{"formula": "Al2 Ga1 Te3", "sg": "C2/m", "xc": "an optimally tuned hybrid (PBE-based)", "optimally tuned short-range exact-exchange fraction [%]": 33.5, "second central moment of the Wannier function used in the tuning procedure [Å²]": 3.01}
{"formula": "Al3 Co1 Hf2(10-10) slab", "sg": "P6_3/mmc", "xc": "RPBE", "RPBE-calculated chlorine adsorption energy ΔE_Cl* [eV]": -2.129}
{"formula": "Li1 N4 Re1 Sr2", "sg": "P2_1/m", "xc": "r²SCAN+rVV10", "separation between the STH level and the top of the valence band [eV]": 0.53, "self-trapped hole (STH) binding energy [eV]": 0.11}
{"formula": "Mg2TiO4", "sg": "P4122", "case": "start: r²SCAN", "xc": "GW (G0W0 from r²SCAN)", "calculated Eg [eV]": 6.2}
{"formula": "Ba1 Cr2 O4", "sg": "P2_1/m", "xc": "r²SCAN+rVV10", "mass density [g/cm³]": 5.68, "cohesive energy Ec [eV per atom]": 5.68, "measured": "Ba1 Cr2 O4 (orthorhombic): density 4.9 g/cm³"}
{"formula": "Cl1 Ir2 La4", "sg": "R-3m", "xc": "r2SCAN meta-GGA", "mass density [g/cm³]": 7.33, "energy relative to competing phases [meV/atom]": 14, "cohesive energy Ec [eV per atom]": 5.62, "D(EF) [per eV per atom]": 0.60}
{"formula": "Bi4 Cd1 Te7", "sg": "P-3m1", "xc": "the study of doping limits (r²SCAN+rVV10, against HSE06's band edges)", "depth of the n-type pinning level below the bottom of the conduction band [eV]": 0.22, "EF − EV at the p-type doping limit [eV]": 0.36}
{"formula": "La3 Ni1 Pt1(101) slab", "sg": "P2_1/m", "case": "NSP calculation", "xc": "r2SCAN meta-GGA", "γ_surf [J/m^2]": 0.8}
{"formula": "Cu2 Hg1 S2 Se2 Si1", "sg": "C2", "xc": "r²SCAN+rVV10", "cell volume per atom [Å³/atom]": 20}
{"formula": "SrZrO3", "sg": "Pnma", "case": "no spin", "xc": "r²SCAN+rVV10", "mass density [g/cm³]": 5.47, "cohesive energy Ec [eV per atom]": 6.95, "measured": "SrZrO3 (Pnma): density 5.48 g/cm³"}
{"formula": "Ba4 Cd1 O16 Sn11", "sg": "Pm", "xc": "r²SCAN, without spin-orbit coupling, over all directions", "CBM effective mass [m_e]": 2.86}
{"formula": "calcite-type ScBO3", "sg": "R-3c", "xc": "r²SCAN+rVV10", "modulus of elasticity in shear [GPa]": 87, "tensile modulus [GPa]": 225}
{"formula": "Fe1 Ni1 O12 V4(110) slab", "sg": "C2", "xc": "r2SCAN meta-GGA", "γ_surf [J/m^2]": 0.4}
{"formula": "NaNb3O8 (sodium triniobate)", "sg": "Pmmn", "xc": "r2SCAN meta-GGA", "magnetization M [μB/atom]": 0.0}
{"formula": "In31 Se16 Sn16 V1", "sg": "P2", "xc": "r²SCAN+rVV10", "calculated Eg [eV]": 0.1}
{"formula": "BaCu2SnSe4 (BCTSe)", "sg": "Ama2", "case": "(031) surface plane", "xc": "r2SCAN meta-GGA", "remark": "may be polar", "γ_surf [J/m^2]": 0.4}